{"compound": "(001)-oriented CsGaSe2 surface", "space_group": "C2/c", "system": "11.3 Å film", "method": "HSE06", "computed band gap E_g [eV]": 3.30}
{"compound": "Zn3Se2Te", "space_group": "Cc", "method": "LDA", "computed band gap E_g [eV]": 0.89}
{"compound": "(001)-oriented Ni4Cu4Zn surface", "space_group": "I4/mmm", "system": "5.3 Å film", "method": "HSE06", "remark": "doubtful: it includes the strain energy of another functional's geometry", "surface energy γ [J/m^2]": 1.77}
{"compound": "SbP3", "space_group": "R3", "method": "LDA", "bulk modulus B [GPa]": 43}
{"compound": "Ba4IrO6", "space_group": "R-3c", "system": "Cs substituting for Ba (8-fold site), 1 in 16", "method": "r²SCAN+rVV10", "total magnetic moment per cell [Bohr magnetons]": 5, "maximum spin magnetic moment on a single atom [Bohr magnetons]": 0.681}
{"compound": "Sn4S3SeTe4", "space_group": "P3m1", "system": "neutral Se_S defect (site 3 of 3), 36-atom cell, from the pure elements", "method": "r²SCAN+D3(BJ)", "energy of formation [eV]": 0.04}
{"compound": "MgTl2MnF6", "space_group": "Fm-3m", "system": "S_F defect, 1 in 18", "method": "SOGGA", "remark": "doubtful: it includes the strain energy of another functional's geometry", "substitution energy E_sub [eV]": 4.08}
{"compound": "NiAl2B2", "space_group": "P4/mbm", "method": "PBEsol+DMFT", "maximum dynamically screened moment of a d shell in the paramagnetic state [Bohr magnetons]": 0.049, "max. d-shell μ_inst [Bohr magnetons]": 1.018, "quasiparticle mass renormalization": 1.076}
{"compound": "(100)-oriented Pd8As2P surface", "space_group": "C2/m", "system": "6.7 Å film", "method": "optB88-vdW", "remark": "doubtful: it includes the strain energy of another functional's geometry", "surface energy γ [J/m^2]": 1.21}
{"compound": "MgCd6Te7", "space_group": "R3m", "system": "Al_Cd defect (site 1 of 6), 1 in 18", "method": "HSE06", "computed widest band gap in the vicinity of the Fermi level [eV]": 1.222, "computed ε(lowest unoccupied) − ε(highest occupied) [eV]": 0.000}
{"compound": "LiCu2TaSe3S", "space_group": "Cm", "method": "HSE06", "V/N [Å³/atom]": 25.2}
{"compound": "PdCl2", "system": "neutral Cl vacancy in a sheet, 36-atom cell", "method": "HISS", "computed widest band gap in the vicinity of the Fermi level [eV]": 2.340, "computed ε(lowest unoccupied) − ε(highest occupied) [eV]": 2.340, "total magnetic moment per cell [Bohr magnetons]": 1, "maximum spin magnetic moment on a single atom [Bohr magnetons]": 0.747}